DFT results

Within r2SCAN+rVV10, Ga4AgTe7 (Pmn2_1) is found to have a Te 5s-band center vs. VBM (occupied states) of -10.92 eV, a Te 5p PDOS per atom integrated over occupied states of 4.2 and a Te 5p-band center vs. VBM (occupied states) of -2.40 eV. Ga2CuRh4Sc (P4/mmm) was studied in r2SCAN, where its mean atomic volume equals 14 Å³/atom.